First-principles data

rhombohedral ZnCd3O8 (R-3) by PBEsol → density 6.267 g/cm³, mean distance to the nearest neighbour 1.739 Å, lattice constant a 7.398 Å, lattice constant c 8.899 Å, mean distance from Zn to its 6 nearest neighbours 2.143 Å, mean distance from Cd to its 6 nearest neighbours 2.295 Å
orthorhombic LaO3 (Cmcm) by SevenNet-0 (machine-learned potential) → volume 13 Å³/atom